Calculated properties

alpha-gallium(III) nitride, complex formed by substitutional lithium on the gallium site and substitutional scandium on the gallium site (Li_Ga–Sc_Ga), charge -1, spin 1/2, about C1 symmetry, nucleus: Ga with 4 N at 1.93 to 1.95 Å, 1.94 Å from the atom with the most spin, the higher in isotropic coupling's size of 2 such / HSE (remark: the isotropic part lacks core polarization) / isotropic hyperfine parameter a(⁶⁹Ga) -100 MHz / ⁶⁹Ga anisotropic hyperfine parameter b (A∥ = a + 2b) -0.69 MHz